Calculations on a Si dangling bond (backed by two Si and one Ge, a centre of the Pb family) near the interface of SiO2 on pseudomorphic Si0.75Ge0.25(001) with the in-plane lattice constant of Si (0.9 Å into the Si0.75Ge0.25 from interface 1, total charge 0, reaction: Si-H → bare Si + H in a nearby bond) with HISS + transition-state theory with a kT/h prefactor (remark: one path at one site in one model; more than one step, with one saddle converged; the products have a lower arrangement; the same calculation in HSE06 missed its lab check) yield a log10 of the zero-point-corrected reverse rate per second (at 125 °C) of 5.3 and a log10 of the zero-point-corrected reverse rate per second (at 400 °C) of 8.6.
With RPBE + transition-state theory with a kT/h prefactor, we obtain for regular silicon-oxygen bond near the interface of amorphous SiO2 on amorphous InGaZnO4 (0.1 Å into the amorphous InGaZnO4 from interface 2, total charge 0, reaction: Si-O + H2O → Si-OH + H-O) (remark: one path at one site in one model; the products have a lower arrangement; not checked against measurements) a log10 of the zero-point-corrected reverse rate per second (at 125 °C) of 4.1 and a log10 of the zero-point-corrected reverse rate per second (at 400 °C) of 8.0.